Computed values

amorphous InGaZnO_x (In/Ga/Zn molar ratio 3/2/1), O atom (bonded to 1 In, 1 Ga and 1 Zn at 1.88 to 2.11 Å), pristine, quenched model 3; LAK on r2SCAN geometries (remark: such values missed their lab check; a learned potential made the glass); NQCC C_Q for ¹⁷O 2.46 MHz
interstitial O near the interface of amorphous HfO2 on amorphous In2O3, 3.4 Å into the amorphous HfO2 from interface 2, bonded to 3 Hf + 1 O at charge 0, bonded to 3 Hf at charge -2; HSE (remark: one site in one model; shallow levels aren't counted); stable charge state q for any E_F in the a-In2O3 gap 0.00 e
tungsten (space group Im-3m), substitutional V (W site) at the 1/2⟨111⟩ dislocation of screw character, 1/2⟨111⟩ dislocation, line along ⟨111⟩, one defect every 8.2 Å along the dislocation; GGA-PBEsol (remark: the same calculation in r2SCAN missed its lab check); dislocation binding energy E_b (E_b > 0 means attraction) 0.04 eV
one Se atom on free-standing monolayer h-BN with a Stone–Wales defect, relaxed defect asymmetric between its two sides, one designated the upper; RPBE-D3(0) on r2SCAN+rVV10 geometries (remark: r2SCAN+rVV10 missed the one such barrier measured; bonds of the sheet break open; new bonds form within the sheet; the atom heals the defect; partly strain, at r2SCAN+rVV10's lattice constant); ΔE from the free atom to the saddle point for through-sheet diffusion 1.24 eV; saddle-point energy for passage through the sheet, relative to the pristine-sheet adatom 1.65 eV